Computed values

According to PET-OMat-S (machine-learned potential), tetragonal Ti2Ba3S6 [I4/mmm] has a B0 of 48 GPa. According to r²SCAN, Ga2Al3N5 [Imm2] has a B0 of 206 GPa. At the PET-MAD-S 1.6 (machine-learned potential) level, orthorhombic Mg3K2GeP4 [C222] shows a B0 of 26 GPa. According to PET-OMAD-S (machine-learned potential), Al4PAs3 [I-42m] has a B0 of 71 GPa. At the PBEsol level, orthorhombic Al4Pd2Ir [Cmmm] shows a B0 of 163 GPa. At the MACE-MPA-0 (machine-learned potential) level, tetragonal Al2Ni4TiSc [P4/mmm] shows a B0 of 140 GPa. According to PET-OMAD-S (machine-learned potential), trigonal HgSbP [P3m1] has a B0 of 43 GPa. According to PBEsol, hexagonal ZnLaAs [P6_3/mmc] has a B0 of 79 GPa. According to HSE06, tetragonal Au4Nb [I4/m] has a B0 of 175 GPa. According to PBEsol, tetragonal InSbSe2 [P4/mmm] has a B0 of 61 GPa. According to EAM (force field), cubic AuPt7 [Fm-3m] has a B0 of 267 GPa. At the EAM (force field) level, triclinic W8MoTa [P-1] shows a B0 of 289 GPa. At the PET-OMat-S (machine-learned potential) level, Mg2PbS3 [P-3m1] shows a B0 of 65 GPa. At the PET-OMat-S (machine-learned potential) level, cubic RuV2Ta [F-43m] shows a B0 of 216 GPa. At the HSE06 level, cubic SnTiBa2Se6 [Fm-3m] shows a B0 of 56 GPa. At the MACE-MPA-0 (machine-learned potential) level, NbNiAs [P-62m] shows a B0 of 205 GPa. According to PET-OMat-S (machine-learned potential), cubic Nb7Ge [Pm-3] has a B0 of 163 GPa. At the PET-OMAD-S (machine-learned potential) level, monoclinic ordered CaMg1.5Cd0.5Sb2 [Cm] shows a B0 of 41 GPa. According to MACE-MPA-0 (machine-learned potential), trigonal Mg3SSe2 [P3m1] has a B0 of 49 GPa. At the PET-OMat-S (machine-learned potential) level, Nb5Pt [Cmmm] shows a B0 of 188 GPa. At the PBEsol level, ScNbRh4 [F-43m] shows a B0 of 225 GPa. At the SevenNet-0 (machine-learned potential) level, tetragonal HgLi2GeTe4 [I-42m] shows a B0 of 23 GPa. At the PET-MAD-S 1.6+D3(BJ) (machine-learned potential) level, orthorhombic MgBa2P2 [Cmc2_1] shows a B0 of 41 GPa. According to HSE06, Ta2ZnAl [Amm2] has a B0 of 167 GPa. According to HISS, trigonal Sn2NiAgPd [P3m1] has a B0 of 116 GPa. According to MACE-MPA-0 (machine-learned potential), Ti4AgZn [P4/mmm] (remark: doubtful: it relaxed to a cell whose proportions differ from the given one's by over 8%) has a B0 of 114 GPa. According to HSE06, orthorhombic GaZnPtRh [Pmmm] has a B0 of 198 GPa. At the Stillinger-Weber (force field) level, monoclinic ordered ZnS0.75Te0.125Se0.125 [Pm] shows a B0 of 80 GPa. According to PBEsol, tetragonal V2TaTiGe2 [P4mm] has a B0 of 187 GPa. According to SevenNet-l3i5 (machine-learned potential), tetragonal FeNb5 [P4/mmm] has a B0 of 194 GPa. At the LDA level, monoclinic Rh3P3I4Cl2 [Cm] shows a B0 of 41 GPa. According to PET-OMAD-S (machine-learned potential), rhombohedral CuAg [R-3m] has a B0 of 132 GPa.